Calculated properties

Task: estimate the r²SCAN result for K incorporated on the In sublattice (K_{In}) in ordered In0.25Al0.75P (P-43m, no. 215) (alloy with an ordered atomic arrangement) (remark: the spin is unsure).
Answer: no. of unpaired electrons for defect charge +3 1, no. of unpaired electrons for defect charge 0 2, no. of unpaired electrons for defect charge -1 1, no. of unpaired electrons for defect charge -2 0.0, K local moment for q = +3 (PAW sphere) 0.01 μ_B and K local moment for q = 0 (PAW sphere) 0.08 μ_B

Q: What does r²SCAN give for La incorporated on the Hf sublattice (La_{Hf}) in HfO2 (P4_2/nmc, no. 137)?
A: The no. of unpaired electrons for defect charge +1 is 0.0.

Task: estimate the r²SCAN+rVV10 result for Bi incorporated on the Se sublattice (Bi_{Se}) in alpha-As2Se3 (4e site, 2-fold As coordination, ⟨d⟩ = 2.45 Å).
Answer: no. of unpaired electrons for defect charge +3 0.0, no. of unpaired electrons for defect charge +2 1, no. of unpaired electrons for defect charge +1 0.0, no. of unpaired electrons for defect charge 0 1, no. of unpaired electrons for defect charge -1 0.0 and Bi local moment for q = +2 (PAW sphere) 0.12 μ_B

Task: estimate the r²SCAN result for La on Al's site in InAl3As4 (P-43m) (an ordered alloy).
Answer: no. of unpaired electrons for defect charge +1 1 and no. of unpaired electrons for defect charge 0 0.0

Q: What does r²SCAN+rVV10 give for Li on Mo's site in 3R-MoS2 (R3m) (remark: the spin is unsure)?
A: The no. of unpaired electrons for defect charge 0 is 1, the no. of unpaired electrons for defect charge -3 is 0.0 and the Li local moment for q = 0 (PAW sphere) is 0.00 μ_B.

Task: estimate the r²SCAN result for Se incorporated on the O sublattice (Se_{O}) in Al2MgO4 spinel (Fd-3m, no. 227) (remark: the spin is unsure).
Answer: no. of unpaired electrons for defect charge +4 0.0, no. of unpaired electrons for defect charge +1 1, no. of unpaired electrons for defect charge 0 0.0 and Se local moment for q = +1 (PAW sphere) 0.43 μ_B

Task: estimate the r²SCAN+rVV10 result for W incorporated on the Sb sublattice (W_{Sb}) in BiSbTe3 (P2/m, no. 10) (alloy with an ordered atomic arrangement) (remark: the spin is unsure).
Answer: no. of unpaired electrons for defect charge 0 3 and W local moment for q = 0 (PAW sphere) 2.27 μ_B

Task: estimate the r²SCAN result for Fe incorporated on the Ti sublattice (Fe_{Ti}) in rutile O2Ti.
Answer: no. of unpaired electrons for defect charge +3 3, no. of unpaired electrons for defect charge +1 3, no. of unpaired electrons for defect charge 0 4, no. of unpaired electrons for defect charge -1 5, no. of unpaired electrons for defect charge -2 4 and Fe local moment for q = +3 (PAW sphere) 2.44 μ_B

Task: estimate the r²SCAN result for Al incorporated on the Ti sublattice (Al_{Ti}) in ordered PbZr0.5Ti0.5O3 (R3m, no. 160).
Answer: no. of unpaired electrons for defect charge +1 0.0